Simulation summary

According to RPBE on r2SCAN geometries, substitutional In on the Ti site in amorphous TiSi (mean value over the sites sampled) (remark: not checked against measurements; a learned potential made the glass) has a formation energy of the substitutional atom, bulk In and Ti references of 2.00 eV.
According to rev-vdW-DF2, the reaction Al(CH3)2Cl* → Al(CH3)2* + Cl* on Al-terminated RuAl(100) precovered with 2.5 Me-amd per nm² (1.61 nm² cell, Me-amd: N,N'-dimethylacetamidinate) (remark: the saddle has no imaginary mode on a rigid slab; the layer rearranges into a higher form than its reference, and a lower one may exist) has an Al-Cl separation at the saddle point for the dissociating bond of 3.59 Å, a Bader charge on the adsorbate in the transition state (net) of -0.50 e and a zero-point energy contribution to the forward activation barrier of -0.02 eV.
At the rev-vdW-DF2 level, c-[CCH2CHCHCCHCHCH]* + O* → c-[CCHCHCHCCHCHCH]* + OH* on Rh(100) shows a C-H separation at the saddle point for the dissociating bond of 1.38 Å, a H-O separation at the saddle point for the nascent bond of 1.22 Å, an absolute value of the transition-state imaginary frequency, frozen slab of 1288 1/cm, a Bader charge on the adsorbate in the transition state (net) of -0.99 e and a zero-point energy contribution to the forward activation barrier of -0.14 eV.
According to rev-vdW-DF2, the surface reaction SiH3CH3* → SiH2CH3* + H* over PtSi(011), Si-terminated, axes b < a < c, with a preadsorbed Pt density of 17.7 per nm² (supercell area of 1.58 nm²) (remark: this method missed its lab check on clean surfaces' barriers; no saddle was found on the path) has an apparent barrier along the proposed path, referenced to the gas-phase reactant of -0.40 eV and a shift in the gas-referenced energy maximum of the proposed path relative to the clean surface of -0.44 eV.
At the r2SCAN+rVV10//rev-vdW-DF2 level, layer of F adatoms on the Al-terminated (100) surface of NiAl (supercell area of 1.0 nm²) (remark: not checked against measurements) shows an E_form per adsorbate (mean, 16.1 nm⁻², F2(g) reference) of -4.81 eV.
At the transition-state theory on RPBE//r2SCAN+rVV10 level, the reaction O-H* + TiCl4 → O-TiCl3* + HCl (first ligand exchange) on GaN(0001), 3/4 OH- and 1/4 H2O-terminated at the surface Ga atoms (1.05 nm² supercell) (remark: r2SCAN+rVV10 missed its lab check on barriers; a higher saddle may lie on the way; other bonds change too; the polar slab has an unscreened field; the saddle may be that of another motion) shows a log rate (base 10, s⁻¹ per free site) with the gas at 1 Torr as the initial state, at 200 °C of -12.9, a log rate (base 10, s⁻¹ per free site) with the gas at 1 Torr as the initial state, at 300 °C of -10.5 and a log rate (base 10, s⁻¹ per free site) with the gas at 1 Torr as the initial state, at 400 °C of -8.8.
According to RPBE, an O vacancy near the interface of SiO2 on Ge(001) (0.5 Å into the amorphous SiO2 from interface 1, total charge 0, reaction: Si-Ge + H2O → Si-OH + H-Ge) (remark: one path at one site in one model; may include a change elsewhere in the stack; not checked against measurements) has an energy of reaction (final minus initial state) of 0.31 eV.
According to PBEsol on r2SCAN geometries, a Cd substitutional on C in HfC (hafnium(IV) carbide) [Fm-3m, #225] (remark: not checked against measurements) has a heat of solution of cadmium (references: bulk Cd, diamond-phase carbon) of 5.75 eV.